Calculated properties

Crystal; Space group; Case; Functional; Result
Zr2VC3; Immm; -; DFT (PBEsol); volume 11.4 Å³/atom
AuBe; P213; In substituting for Au, 1 in 16; DFT (PBEsol); "lattice constant a 4.679 Å; mean distance from the doped site to its 7 nearest neighbours 2.698 Å; change in volume per atom 1.229 %"